First-principles data

rutile SnO2 (space group P42/mnm), Al on Sn's site next to Sb on Sn's site, charge +1, spin 1/2, about C1 symmetry, nucleus: Sn with 6 O at 2.03 to 2.22 Å, 2.22 Å from the atom with the most spin, the lower in isotropic coupling's size of 2 such by HSE06 → net spin on the atom (in its Voronoi cell) -0.006 electrons, net s spin on the atom (in its PAW sphere) -0.003 electrons, net p spin on the atom (in its PAW sphere) -0.006 electrons, net d spin on the atom (in its PAW sphere) -0.002 electrons, net f spin on the atom (in its PAW sphere) 0.001 electrons
fluorinated (-111) surface of monoclinic HfO2 with 18.3 F atoms per nm², Al atom (bonded to O and 2 C, and to F of the surface) of intact adsorbed AlMe2(OiPr), coverage 0.76 per nm² by r2SCAN ΔSCF on r2SCAN+rVV10 geometries (remark: not checked against measurements; the surface is metastable, as it has a lower form; a bond of the surface opens) → core-level Al 2p3/2 binding-energy shift (relative to Al bonded to O and 2 C in gaseous AlMe2(OiPr)) 0.86 eV, initial-state part of the Al 2p3/2 shift (relative to Al bonded to O and 2 C in gaseous AlMe2(OiPr)) 1.79 eV, final-state (screening) part of the Al 2p3/2 shift (relative to Al bonded to O and 2 C in gaseous AlMe2(OiPr)) -0.93 eV
a-InZnO (In:Zn = 1:2), O atom (bonded to 4 Zn at 1.94 to 2.08 Å), defect-free, quenched sample 4 by LAK on r2SCAN geometries (remark: such values missed their lab check; a learned potential made the glass) → quadrupole coupling C_Q of ¹⁷O 2.26 MHz
a-GaZnO (Ga:Zn = 1:1), Zn atom (bonded to 4 O; 3.36 Å from the defect) at an O vacancy (charge +2; the missing O was bonded to 3 Ga; nearest metals Ga at 1.8 Å, Ga at 1.8 Å, Ga at 2.3 Å, Zn at 3.3 Å and Zn at 3.4 Å) by r²SCAN (remark: not checked against measurements; a learned potential made the glass; includes a lasting rearrangement of the glass; without the cell's charged background, about 0.2 eV higher per unit of positive charge; with the core hole its sign may differ) → initial-state Zn 1s binding-energy shift (relative to its element's mean in the defect-free film) 0.21 eV, initial-state Zn 1s binding-energy shift (relative to the same atom without the defect) -0.09 eV